First-principles data

Calculations on Hf3Ti2O10 (space group R-3m, #166) with PET-OMat-S (machine-learned potential) yield a lowest ω_opt(Γ) (< 0 if imaginary) of -169.4 cm⁻¹.